Calculated properties

crystal  system  method  remark  result
Pca2₁ ZrO2 with 12.5% Ce on the cation sites  stress-free, one quasi-random Zr28Ce4O64 cell  r²SCAN  not checked against measurements  computed band gap (counting any defect levels) 2.3 eV
polar orthorhombic Hf0.5Zr0.5O2 (space group 29) with cation-site Sc at 6.25% and compensating O vacancies on 1.56% of the O sublattice  clamped to the polar phase's (111) plane at +1% biaxial strain, in its own lowest orientation, one quasi-random Hf15Zr15Sc2O63 cell  r²SCAN  not checked against measurements  computed band gap (counting any defect levels) 4.0 eV
vacancy-compensated Si-doped Al0.67Sc0.33N in the layered hexagonal phase, kept flat, with 6.25% Si and 2.08% vacancies per cation site  stress-free, one quasi-random Al28Sc16Si3N48 cell  r²SCAN  the same calculation in HSE06 missed its lab check  computed band gap (counting any defect levels) 1.8 eV
wurtzite AlN:Mg,Hf (25 cation% Mg, 25 cation% Hf, substituted only in every second basal plane)  stress-free, Al24Mg12Hf12N48 cell  r2SCAN+rVV10  the same calculation in HSE06 missed its lab check  computed band gap (counting any defect levels) 1.6 eV
tetragonal (P42/nmc) Hf0.5Zr0.5O2 with Pb on 9.38% of the cation sites and compensating vacancies on 4.69% of the O sites  stress-free, one quasi-random Zr15Hf14Pb3O61 cell  HSE06 on r2SCAN+rVV10 geometries  not checked against measurements; the tetragonal cell is distorted, and is tetragonal only on average  computed band gap (counting any defect levels) 4.3 eV
polar orthorhombic ZrO2 (space group 29) with cation-site Sc at 6.25% and compensating O vacancies on 1.56% of the O sublattice  (111) film at +3% biaxial strain, one quasi-random Zr30Sc2O63 cell  GGA-PBEsol  not checked against measurements; the polar phase is strongly distorted  computed band gap (counting any defect levels) 3.6 eV
wurtzite AlN with 8.33% Ca and 8.33% Hf on the cation sublattice  (0001) film at -1% biaxial strain, one quasi-random Al40Ca4Hf4N48 cell  HSE06 on r2SCAN+rVV10 geometries  this method missed its lab check  computed band gap (counting any defect levels) 3.7 eV
Hf0.5Zr0.5O2:La,Sc (antipolar Pbca, La = 3.12% of cations, Sc = 3.12% of cations, compensating V_O = 1.56% of O sites)  stress-free, one quasi-random Hf15Zr15LaScO63 cell  r²SCAN  not checked against measurements  computed band gap (counting any defect levels) 4.3 eV
Hf-substituted perovskite SrTiO3 (1 Hf on Ti sites per 4 formula units)  (111) film at +2% biaxial strain, space group P1  HSE06 on r2SCAN+rVV10 geometries  not checked against measurements; for one orientation of the dopants  computed band gap 4.0 eV
wurtzite AlN with 4.17% Sr and 4.17% Sn on the cation sublattice  stress-free, one quasi-random Al44Sr2Sn2N48 cell, uniform polarization reversal through the layered hexagonal structure  HSE06 on r2SCAN+rVV10 geometries  -  computed band gap (at the transition state) 3.6 eV
layered hexagonal (held flat) ZnO with Ca on 8.33% of the cation sites  stress-free, one quasi-random Zn44Ca4O48 cell  HSE06 on r2SCAN+rVV10 geometries  this method missed its lab check  computed band gap (counting any defect levels) 2.8 eV
Ta-doped polar orthorhombic (Pca2_1) HfO2 with Ta on 12.5% of the cation sites and compensating vacancies on 3.12% of the cation sites  stress-free, one quasi-random Hf27Ta4O64 cell, lowest unconstrained path found for polarization reversal in 32 formula units  HSE06 on r2SCAN+rVV10 geometries  -  computed band gap (at the transition state) 5.2 eV